Simulation summary

Q: What does HSE06+D3 give for Tl3AsTeS2 (space group P212121)?
A: The calculated smallest direct band-gap energy Eg,dir is 1.52 eV, the density is 7.53 g/cc and the energy above the convex hull of competing phases is 19 meV per atom.

Task: estimate the r2SCAN+U result for BaNiTeO₆ (space group P312).
Answer: calculated smallest direct band-gap energy Eg,dir 1.89 eV

Q: What does HSE06 hybrid DFT give for RbHS (space group P21/m)?
A: The calculated smallest direct band-gap energy Eg,dir is 4.32 eV.

Q: What does HSE06 hybrid DFT give for rutile GeO₂?
A: The calculated smallest direct band-gap energy Eg,dir is 3.81 eV.
Experimentally, it has a band gap of 4.68 eV (rutile).